Simulation summary

At the BEEF-vdW level, a gallium atom occupying an arsenic lattice site (site 2 of 3) in La2RuNi3As4 (space group C222, #21) (1-in-12 replacement) (remark: doubtful: it includes the strain energy of another functional's geometry) shows a substitution energy of 0.32 eV.
At the r2SCAN meta-GGA level, a cadmium atom occupying an indium lattice site in Mg6LaIn2 (space group P4/mmm, #123) (1-in-8 replacement) shows an average DOS within approximately ±0.4 eV of the Fermi level of 0.379 states/eV per atom.
At the ωB97X level, H substituting for O (site 1 of 3) in Bi2SO6 (space group C2/c) (4.17% H) shows a calculated E_gap (HOMO-LUMO) of 6.005 eV, a total spin moment m_s of the cell of 1 Bohr magnetons and a largest atomic spin magnetic moment of 0.462 Bohr magnetons.
At the PET-OMAD-S (machine-learned potential) level, ordered Zr2AuZn0.25Hg0.75 (space group Immm, #71) shows a G_H of 33.58 GPa, an aggregate Young's modulus Y (VRH) of 92.05 GPa, an ω_max(Γ) of the simulation cell of 198.4 cm^-1, a mixing enthalpy with respect to I4/mmm Zr2AuZn and I4/mmm Zr2AuHg of 1.934 meV atom⁻¹, a ν_VRH of 0.370 and a polycrystalline P-wave velocity of 3.730 km/s.
At the HSE06 hybrid DFT level, a neutral indium vacancy in UPdIn (space group P31m, #157) (calculated in a cell of 27 atoms) shows an average DOS within approximately ±0.4 eV of the Fermi level of 0.542 states/eV per atom, a spin polarization around the Fermi energy of 10.35 %, a total spin moment m_s of the cell of 23.27 Bohr magnetons and a largest atomic spin magnetic moment of 2.217 Bohr magnetons.
According to HSE06 hybrid DFT, a tin atom occupying a vanadium lattice site (4-fold site) in K3V5O14 (space group P31m, #157) (1-in-10 replacement) (remark: doubtful: the k-mesh, or the interpolation on it, may be too coarse) has a calculated E_gap (HOMO-LUMO) of 0.335 eV.
At the HSE06 hybrid DFT level, a vanadium atom occupying a tantalum lattice site (13-fold site) in Ta3Mn (space group P4/mmm, #123) (1-in-24 replacement) (remark: doubtful: it includes the strain energy of another functional's geometry) shows a substitution energy of 0.42 eV.
According to r2SCAN meta-GGA, Ge substituting for In in Zr5In2Sn (space group I4/mcm) (1 in 8) has an a of 7.556 angstrom, a c lattice constant of 12.66 angstrom, an average distance from the dopant site to its 9 nearest neighbors of 2.861 angstrom and a change in average atomic volume of -1.065 %.
According to r2SCAN+SOC, Cd substituting for In in Cu2In (space group Fd-3m) (1 in 8) (remark: doubtful) has a substitution energy of 0.23 eV.
According to HSE06 hybrid DFT, the (11-20) surface of Cd3STe2 (space group P3m1) (6.6 Å film) has a calculated direct gap E_g,dir of 2.312 eV.
At the HSE06 hybrid DFT level, a neutral nickel antisite on the germanium site (site 2 of 3) in Ca2Ni3GaGe4 (space group P-4m2, #115) (calculated in a cell of 30 atoms) shows an average DOS within approximately ±0.4 eV of the Fermi level of 0.348 states/eV per atom.
According to DFT (PBEsol), the AgBiSF2 (100) surface (space group Cmcm, #63) (7.6-Å-thick slab) has an ionization potential of 6.13 eV.
At the DFT-LDA level, a neutral Se-on-In antisite (next to 4 Se) in CuIn5S4Se4 (space group P-42m) (28-atom cell, from the pure elements) (remark: doubtful: it includes the strain energy of another functional's geometry) shows a formation energy E_f of 2.66 eV.
According to v2-sregTM, the MgTi2C (11-20) surface (space group R3m, #160) (9.2-Å-thick slab) has an average DOS within approximately ±0.2 eV of the Fermi level of 0.803 states/eV per atom.
According to HSE06 hybrid DFT, an iridium atom occupying a silicon lattice site in chalcopyrite ZnSiP2 (space group I-42d, #122) (1-in-10 replacement) has a calculated width of the largest electronic gap close to E_F of 0.570 eV, a calculated E_gap (HOMO-LUMO) of 0.501 eV, a total spin moment m_s of the cell of 1 Bohr magnetons and a largest atomic spin magnetic moment of 0.312 Bohr magnetons. Measurements on undoped ZnSiP2 (chalcopyrite, I-42d) find a band gap of 2.1 eV.
According to r2SCAN meta-GGA, the (110) surface of Mo2IrCo (space group P4/mmm) (7.6 Å film) has an average DOS within approximately ±0.2 eV of the Fermi level of 0.990 states/eV per atom.
At the HISS+SOC level, a neutral O interstitial in Sr3GeO (space group Imma) (30-atom cell) shows a calculated width of the largest electronic gap close to E_F of 0.985 eV and a calculated E_gap (HOMO-LUMO) of 0.985 eV.
At the r2SCAN meta-GGA level, Ca2PtAu (space group P4/mmm, #123) shows a ⟨v_F⟩ of 6.941 10⁵ m/s.
According to HSE06 hybrid DFT, a (100) slab of Cu8Al (slab thickness ca. 8 Å, Miller indices {110} in the underlying cubic lattice, Ni substitution at the outermost Cu positions) has a calculated VBM–CBM gap of 0.00 eV.
At the HISS+SOC level, the (100) surface of Li2SrSnSe4 (space group I-42m) (3.5 Å film) shows an ionization potential of 6.76 eV.
According to HISS, the LiSrP (11-20) surface (space group P-6m2, #187) (10.6-Å-thick slab) has an ionization potential of 3.46 eV.
According to DFT (PBEsol), Li4Ba4BiSb3 (space group I4mm, #107) has a mixing enthalpy with respect to P4/nmm LiBaBi and P4/nmm LiBaSb of 1.014 meV atom⁻¹.
According to SCAN, an antimony atom occupying a tin lattice site in Sn2Ge5Si5 (space group P-4m2, #115) (1-in-4 replacement) (remark: doubtful: it includes the strain energy of another functional's geometry) has a substitution energy of 0.76 eV.
At the HSE06 hybrid DFT level, the VAu3 (100) surface (space group P4/nmm, #129) (4.7-Å-thick slab) shows a calculated VBM–CBM gap of 0.00 eV.